Calculations on KCu4Se3 [P4/mmm, No. 123] with r2SCAN yield a formation energy of -0.45 eV atom⁻¹.
With r²SCAN+rVV10, we obtain for ThRu3Si2 [P6/mmm] a total magnetic moment per atom of 0.00 μB per atom.
With r2SCAN, we obtain for ordered Hg0.6Cd0.4 [Fdd2, No. 43] a formation energy of 0.01 eV atom⁻¹.
With r2SCAN, we obtain for the (100) surface of Fe2Co3Ge [Immm] an electron work function of 4.77 eV.
With r2SCAN, we obtain for wurtzite gallium nitride an electronic contribution to the dielectric constant from r2SCAN of 5.43. Experiment gives it an electronic permittivity of 5.3.
With r2SCAN, we obtain for the Ta3GaC(0 1 0) surface [Cmcm, No. 63] an electron work function of 4.54 eV.
Calculations on wolframite-type MgWO4 [P2/c] with a search for hops corrected in HSE06 (with a learned potential, which alone relaxed some or all structures) yield a HSE06-calculated migration energy E_m for 3D diffusion of H_i of 1.277 eV.
Calculations on ScGeTe4 [Cmc21] with r²SCAN+D4 yield an energy barrier for interlayer sliding of 6.03 meV/Å² and a sliding barrier ΔE_slide (larger value if there are two inequivalent gaps) of 6.03 meV/Å².
With r2SCAN, we obtain for Nd2O2Se [P-3m1] an electron DOS mass of 0.99 m_e, a density of states effective mass of holes m_dh of 1.95 m_e, a minimum CB to CB+1 separation ΔE_min around the CBM of 2.02 eV, a m*_e along the lightest axis of 0.56 m_e, a m*_e along the heaviest axis of 0.82 m_e and an energy of the lowest opposite-spin conduction state above the conduction band minimum of 0.00 eV.
Calculations on Sr2LaTa3O11 [Imm2, No. 44] with HSE06 yield a theoretical E_g^dir of 4.40 eV and a theoretical E_g (with SOC) of 4.23 eV.
Calculations on double perovskite Nd2NiMnO6 with r²SCAN+U (remark: 4f levels left out) yield a theoretical E_g^dir of 2.36 eV and a theoretical E_g (with SOC) of 1.94 eV.
Calculations on the Mn6Co5Ga(0 1 0) surface [Cmmm, No. 65] with RPBE yield an adsorption energy of atomic chlorine at the GGA-RPBE level of -1.475 eV.